| compound | case | method | remark | C_Q(²H) [MHz] | electric field gradient asymmetry parameter |
|---|---|---|---|---|---|
| amorphous In-Ga-Zn oxide (In:Ga:Zn = 1:3:2) | H atom (of a hydroxyl; nearest O at 0.998 and 1.61 Å; its O has Zn at 1.94 Å (which has 4 O), Zn at 1.98 Å (4 O), Zn at 2.16 Å (4 O)) at interstitial H (charge +1; as a hydroxyl; nearest metals Zn at 2.2 Å, Zn at 2.4 Å, Ga at 2.4 Å, Zn at 2.5 Å and Zn at 2.5 Å) | HSE06 on r2SCAN geometries | such values missed their lab check, which had only other elements; a learned potential made the glass | 0.195 | 0.02 |
| amorphous InGaZnO4 | H atom (neighbours Zn at 1.60 Å (which has 3 O), In at 1.96 Å (4 O); nearest O at 2.56 and 2.58 Å) at interstitial H (charge -1; as H on metal; nearest metals Zn at 1.6 Å, In at 2.0 Å, Zn at 2.5 Å, Zn at 2.5 Å and Ga at 3.0 Å) | DFT (r2SCAN) | such values missed their lab check, which had only other elements; a learned potential made the glass; usually not the lowest form at this charge | 0.053 | 0.62 |
| amorphous phase of In-Ga-Zn-O with 4:2:3 cation stoichiometry | H atom (neighbours In at 1.78 Å (which has 4 O), Zn at 1.82 Å (4 O); nearest O at 2.38 and 2.56 Å) at interstitial H (charge -1; as H on metal; nearest metals In at 1.8 Å, Zn at 1.8 Å, Ga at 2.8 Å, In at 2.9 Å and Zn at 3.0 Å) | LAK on r2SCAN geometries | such values missed their lab check, which had only other elements; a learned potential made the glass; usually not the lowest form at this charge | 0.064 | 0.15 |
| amorphous phase of In-Ga-Zn-O with 2:3:1 cation stoichiometry | H atom (of a hydroxyl; nearest O at 0.969 and 2.25 Å; its O has Ga at 2.01 Å (which has 5 O), Ga at 2.10 Å (5 O), Ga at 2.17 Å (5 O)) at an O vacancy holding two H (charge +2; as one H on metal and a hydroxyl; the missing O was bonded to 1 In and 2 Ga; nearest metals Ga at 2.0 Å, In at 2.0 Å, Ga at 2.5 Å, Zn at 3.5 Å and Ga at 3.5 Å) | DFT (r2SCAN) | such values missed their lab check, which had only other elements; a learned potential made the glass | 0.287 | 0.03 |